Calculated properties

With r2SCAN, we obtain for hexagonal ordered Hf₀.₅Zr₀.₅ (P6̄m2) a modulus of rigidity of 62 GPa and a tensile modulus of 155 GPa.
With r2SCAN, we obtain for monoclinic CaGeSe₂ (Pm) a modulus of rigidity of 22 GPa and a tensile modulus of 57 GPa.
With r2SCAN, we obtain for La4Al3O10 (I4/mmm) a modulus of rigidity of 113 GPa and a tensile modulus of 284 GPa.
Calculations on BaAu2Zn2 (P4/nmm) with r2SCAN+rVV10 yield a modulus of rigidity of 15 GPa and a tensile modulus of 42 GPa.
With r2SCAN, we obtain for orthorhombic Pt₃CuAl (Cmcm) a modulus of rigidity of 75 GPa and a tensile modulus of 203 GPa.
Calculations on orthorhombic LiCuIrO₄ (Imma) with r2SCAN yield a modulus of rigidity of 43 GPa and a tensile modulus of 112 GPa.
With r2SCAN, we obtain for orthorhombic Ti₆PdGaN₂ (Amm2) a modulus of rigidity of 97 GPa and a tensile modulus of 245 GPa.
With r2SCAN, we obtain for rhombohedral Mg₃Ta₄O₁₂F₂ (R3̄m) a modulus of rigidity of 87 GPa and a tensile modulus of 217 GPa.